First-principles data

TASK predicts that Ga substituting for Ni (next to 3 Co, 3 Cu and 6 Ni) in CoNiCu2 (P3m1) (25% Ga) has a density of states within about 0.4 eV of the Fermi energy of 0.599 states/eV per atom, a degree of spin polarisation around EF of -54.43 %, a total spin moment ms of the cell of 9.224 Bohr magnetons and a largest atomic spin magnetic moment of 1.975 Bohr magnetons. DFT-HSE06 gives V_Ni× (next to 2 In, 6 Ni and 3 Sb) in nickel indium bismuth antimonide (Ni6In2BiSb) (P-6m2) (supercell of 30 atoms) a density of states within about 0.4 eV of the Fermi energy of 0.396 states/eV per atom. HISS predicts that a neutral Rh vacancy in RhAg7 (Fm-3m) (32-atom cell) has a density of states within about 0.4 eV of the Fermi energy of 0.274 states/eV per atom. SCAN+rVV10 predicts that Co_Ru (14-fold site) in Ru3AuAl4 intermetallic (Pmmm) (substitution level 1/12) has a density of states within about 0.4 eV of the Fermi energy of 0.197 states/eV per atom. DFT-HSE06 predicts that Ge_Bi (next to 4 Bi and 8 Th) in ThBi intermetallic (Imma) (substitution level 1/16) has a density of states within about 0.4 eV of the Fermi energy of 0.725 states/eV per atom. SOGGA gives V_Sc× in ScPt5Pd2 intermetallic (I4/mmm) (supercell of 32 atoms) a density of states within about 0.4 eV of the Fermi energy of 1.014 states/eV per atom. r²SCAN-L gives Ti3Mo3Ru7 intermetallic (R3m) a density of states within about 0.4 eV of the Fermi energy of 1.242 states/eV per atom. DFT-HSE06 predicts that Zr_Hf in titanium hafnium molybdenum carbide (Ti2Hf2MoC5) (R-3m) (substitution level 1/8) has a density of states within about 0.4 eV of the Fermi energy of 0.172 states/eV per atom. r²SCAN+SOC gives Hf5Ir3 intermetallic (P63/mcm) a density of states within about 0.4 eV of the Fermi energy of 0.816 states/eV per atom. vdW-DF-C09 gives La4Cu2O (I4/mmm) a density of states within about 0.4 eV of the Fermi energy of 0.825 states/eV per atom. DFT-PBEsol gives a neutral Si vacancy (site 1 of 8) in Zr3Ti4NiSi8 (Pm) (32-atom cell) a density of states within about 0.4 eV of the Fermi energy of 0.617 states/eV per atom. r²SCAN+SOC gives ScZr2Al3 intermetallic (Imma) a density of states within about 0.4 eV of the Fermi energy of 0.703 states/eV per atom. BEEF-vdW predicts that Mn substituting for Ti in TiTa2W5 (I4/mmm) (1 in 4) has a density of states within about 0.4 eV of the Fermi energy of 0.729 states/eV per atom. r²SCAN+SOC gives C54-TiSi2 a density of states within about 0.4 eV of the Fermi energy of 0.347 states/eV per atom. r²SCAN-L predicts that Cu4Au4In (Cm) has a density of states within about 0.4 eV of the Fermi energy of 0.289 states/eV per atom. r²SCAN+SOC gives V_Mo× (site 5 of 8) in molybdenum phosphide (Mo8P5) (Pm) (supercell of 26 atoms) a density of states within about 0.4 eV of the Fermi energy of 0.561 states/eV per atom. DFT-r2SCAN gives Ti_Al× in Ti2ZnAl intermetallic (P4/mmm) (supercell of 32 atoms) a density of states within about 0.4 eV of the Fermi energy of 0.949 states/eV per atom. DFT-PBEsol gives Ge5Se6 (C2/m) a density of states within about 0.4 eV of the Fermi energy of 0.412 states/eV per atom. N12 predicts that Zn_Co in Co2Pd5Ni4 intermetallic (P2/m) (substitution level 1/6) has a density of states within about 0.4 eV of the Fermi energy of 1.342 states/eV per atom, a degree of spin polarisation around EF of -47.63 %, a total spin moment ms of the cell of 18.38 Bohr magnetons and a largest atomic spin magnetic moment of 1.770 Bohr magnetons. MGGAC gives hafnium tantalum aluminum carbide (Hf2Ta2AlC3) (P63/mmc) a density of states within about 0.4 eV of the Fermi energy of 0.245 states/eV per atom. DFT-r2SCAN gives hafnium indium gallium nitride (Hf4InGaN2) (P-6m2) a density of states within about 0.4 eV of the Fermi energy of 0.318 states/eV per atom. DFT-HSE06 gives Ta substituting for Ti in Ti4O5 (I4/m) (25% Ta) a density of states within about 0.4 eV of the Fermi energy of 0.227 states/eV per atom. DFT-PBEsol gives calcium rhodium gallium silicide (CaRh2GaSi) (P4/nmm) (remark: doubtful: it relaxed to a cell whose proportions differ from the given one's by over 8%) a density of states within about 0.4 eV of the Fermi energy of 0.383 states/eV per atom. HSE12s predicts that NbPd2Al (P4/mmm) (remark: doubtful: the average over energy may be far from the value at the Fermi level itself, and can even change the other way) has a density of states within about 0.4 eV of the Fermi energy of 0.494 states/eV per atom. DFT-r2SCAN predicts that Rh_Ir (site 2 of 2) in Ti6Ir7Al16 intermetallic (Fm-3m) (substitution level 1/7) has a density of states within about 0.4 eV of the Fermi energy of 0.511 states/eV per atom. DFT-HSE06 gives Sn_Ge in CaGe2P2 (R-3m) (substitution level 1/14) a density of states within about 0.4 eV of the Fermi energy of 0.080 states/eV per atom. PBEsol+SOC gives Mn_Mg in magnesium rhodium arsenide (Mg4Rh7As6) (Im-3m) (substitution level 1/8) a density of states within about 0.4 eV of the Fermi energy of 0.368 states/eV per atom, a total spin moment ms of the cell of 4.233 Bohr magnetons, a largest atomic spin magnetic moment of 3.987 Bohr magnetons and a max. abs. orbital moment on a single atom of 0.024 Bohr magnetons. rev-vdW-DF2 gives Cu_i× in tungsten titanium molybdenum telluride (W2TiMoTe8) (Pmm2) (supercell of 24 atoms) a density of states within about 0.4 eV of the Fermi energy of 0.327 states/eV per atom. r²SCAN+rVV10 predicts that V_Al× in Ag7Al intermetallic (Fm-3m) (supercell of 32 atoms) has a density of states within about 0.4 eV of the Fermi energy of 0.255 states/eV per atom. DFT-r2SCAN gives Sc6As4TeS (C2/m) a density of states within about 0.4 eV of the Fermi energy of 0.342 states/eV per atom, a G_VRH of 60.50 GPa, a Young's modulus (Voigt–Reuss–Hill average) of 147.6 GPa, an E_mix (ref. Sc3As2S and Sc3As2Te, both Immm) of 5.963 meV per atom, a νH of 0.220 and a polycrystalline longitudinal elastic wave velocity vl of 5.899 km s⁻¹. DFT-r2SCAN gives Cr_Mn in scandium titanium manganese silicide (Sc2TiMnSi2) (P-4m2) (substitution level 1/4) (remark: doubtful) a density of states within about 0.4 eV of the Fermi energy of 0.607 states/eV per atom, a degree of spin polarisation around EF of -16.72 %, a total spin moment ms of the cell of 5.89 Bohr magnetons and a largest atomic spin magnetic moment of 3.229 Bohr magnetons. DFT-HSE06 predicts that Pb_Sn in copper tin telluride (Cu2SnTe3) (Cm) (substitution level 1/5) (remark: doubtful: the average over energy may be far from the value at the Fermi level itself, and can even change the other way) has a density of states within about 0.4 eV of the Fermi energy of 0.092 states/eV per atom.